With r²SCAN with HSE06 band edges, we obtain for GdSi2 in contact with CdSe(0001) (remark: this method failed its lab check; 4f levels left out) an electron Schottky barrier of -0.29 eV and a hole Schottky barrier of 1.70 eV. Calculations on a L12 ScRh3(100)/NaCl-type NdN(100) junction with r²SCAN+rVV10 (remark: this method failed a lab check: work of separation) yield a work of separation of 2.39 J m⁻².